Calculated properties

Task: estimate the HSE06 on r2SCAN+rVV10 geometries result for an unsupported (001) nanosheet comprising 6 cationic layers of orthorhombic Pca21-Hf$_{0.5}$Zr$_{0.5}$O$_{2}$ (polar axis c, Hf and Zr in alternate planes, with 1 × (O replaced by N on the positive face and H⁺ added on the negative face) per 26 Å² cell) (remark: not checked against measurements).
Answer: γ$_{surf}$ (mean of both faces, relative to the crystal and free NH3 and H2O at 0 K) 2.25 J m⁻², energy with respect to the bulk monoclinic (P21/c) phase and isolated NH$_{3}$ and H$_{2}$O molecules at 0 K 685.1 meV per cation and ΔE$_{bulk}$ of the parent phase relative to the m-phase (P21/c) 67.1 meV per cation

Task: estimate the PBEsol on r2SCAN+rVV10 geometries result for an unsupported (001) nanosheet comprising 6 cationic layers of orthorhombic Pca21-ZrO$_{2}$ (polar axis c, in-plane lattice relaxed, with areas as cut, with 1 × (OH⁻ added on the positive face and H⁺ added on the negative face) per 27 Å² cell) (remark: not checked against measurements).
Answer: γ$_{surf}$ (mean of both faces, relative to the crystal and free H2O at 0 K) 1.11 J m⁻², E$_{form}$ from bulk monoclinic P21/c and free molecular H$_{2}$O at 0 K 360.8 meV per cation and ΔE$_{bulk}$ of the parent phase relative to the m-phase (P21/c) 52.3 meV per cation

Q: What does HSE06 on r2SCAN+rVV10 geometries give for an unsupported 3-cation-layer HfO$_{2}$ (101) slab cleaved from the tetragonal P42/nmc phase (indexed on a 3.6 × 3.6 × 5.2 Å cell, bare) (remark: not checked against measurements)?
A: The γ$_{surf}$ (mean of both faces) is 1.19 J m⁻², the total energy relative to the bulk m-phase (P21/c) is 708.2 meV per cation, the ΔE$_{bulk}$ of the parent phase relative to the m-phase (P21/c) is 154.7 meV per cation and the magnitude of the vacuum-level offset between the two faces is 0.00 eV.